DFT-r2SCAN predicts that MnCo (space group Pm3̄m) has a volume per atom of 11.5 Å3/atom.